At the DFT-r2SCAN level, zinc blende GaN co-doped with 4.17% Ca and 4.17% Ge on the cation sites (unstressed, disorder represented by a single Ga<sub>44</sub>Ca<sub>2</sub>Ge<sub>2</sub>N<sub>48</sub> quasirandom cell) (remark: not checked against measurements) shows an energy relative to the wurtzite phase of 28.7 meV per formula unit.

According to DFT-PBEsol, B1-phase AlN with Zn occupying 25% and Ge occupying 25% of cation sites (unstressed, disorder represented by a single Al<sub>24</sub>Zn<sub>12</sub>Ge<sub>12</sub>N<sub>48</sub> quasirandom cell) (remark: the same calculation in r2SCAN+rVV10 missed its lab check) has an energy relative to the wurtzite phase of 482.2 meV per formula unit.

According to DFT (LDA), In/La co-substituted AlN in the layered hexagonal phase, kept flat, with cation-site fractions of 4.17% and 4.17%, respectively (unstressed, disorder represented by a single Al<sub>44</sub>In<sub>2</sub>La<sub>2</sub>N<sub>48</sub> quasirandom cell) (remark: not checked against measurements) has an energy relative to the wurtzite phase of 235.1 meV per formula unit.

According to DFT (LDA), zinc blende ZnS with Ca on 8.33% of the cation sites (stress-free, one quasi-random Zn44Ca4S48 cell) (remark: not checked against measurements) has an energy relative to the wurtzite phase of -2.7 meV per formula unit.

According to DFT-PBEsol, rock salt AlN with Mg on 8.33% of the cation sites and Ge on 8.33% of the cation sites (stress-free, one quasi-random Al40Mg4Ge4N48 cell) (remark: the same calculation in r2SCAN+rVV10 missed its lab check) has an energy relative to the wurtzite phase of 223.3 meV per formula unit.

At the HSE06 on r²SCAN+rVV10 geometries level, zinc blende GaN co-doped with 25% Be and 25% Hf on the cation sites (unstressed, disorder represented by a single Ga<sub>24</sub>Be<sub>12</sub>Hf<sub>12</sub>N<sub>48</sub> quasirandom cell) (remark: not checked against measurements) shows an energy relative to the wurtzite phase of 85.5 meV per formula unit.

At the DFT-PBEsol level, zinc blende ZnO doped with La on 12.5% of cation sites, charge-compensated by cation vacancies on 6.25% of cation sites (unstressed, disorder represented by a single Zn<sub>39</sub>La<sub>6</sub>O<sub>48</sub> quasirandom cell) (remark: not checked against measurements) shows an energy relative to the wurtzite phase of 20.3 meV per formula unit.

At the DFT (LDA) level, B1-phase ZnO with Ga occupying 8.33% of the cation sites and 4.17% of the cation sites vacant for charge compensation (unstressed, disorder represented by a single Zn<sub>42</sub>Ga<sub>4</sub>O<sub>48</sub> quasirandom cell) (remark: the same calculation in r2SCAN+rVV10 missed its lab check) shows an energy relative to the wurtzite phase of 154.8 meV per formula unit.

At the DFT-PBEsol level, zinc blende Zn<sub>0.67</sub>Mg<sub>0.33</sub>O:S with S on 2.08% of anion sites (unstressed, disorder represented by a single Zn<sub>32</sub>Mg<sub>16</sub>O<sub>47</sub>S quasirandom cell) (remark: not checked against measurements) shows an energy relative to the wurtzite phase of 23.2 meV per formula unit.

According to DFT (LDA), zinc blende AlN co-doped with 4.17% Mg and 4.17% Ge on the cation sites (unstressed, disorder represented by a single Al<sub>44</sub>Mg<sub>2</sub>Ge<sub>2</sub>N<sub>48</sub> quasirandom cell) (remark: not checked against measurements) has an energy relative to the wurtzite phase of 52.8 meV per formula unit.

At the DFT-PBEsol level, ZnO, layered hexagonal, buckling suppressed by constraint, Y dopant on 8.33% and compensating V<sub>cation</sub> on 4.17% of cation sites (unstressed, disorder represented by a single Zn<sub>42</sub>Y<sub>4</sub>O<sub>48</sub> quasirandom cell) (remark: not checked against measurements) shows an energy relative to the wurtzite phase of 115.5 meV per formula unit.

At the r²SCAN+rVV10 level, rocksalt-phase Al<sub>0.75</sub>Sc<sub>0.25</sub>N with charge-compensating vacancies on 2.08% of the cation sublattice and 2.08% of the N sublattice (unstressed, disorder represented by a single Al<sub>35</sub>Sc<sub>12</sub>N<sub>47</sub> quasirandom cell) (remark: this method missed its lab check) shows an energy relative to the wurtzite phase of 119.0 meV per formula unit.